According to r2SCAN, Ba2Zn4SiGe3O14 (Pm) has an energy of mixing from BaZn2Si2O7 and BaZn2Ge2O7 in the Cmcm structure of 1.284 meV/atom.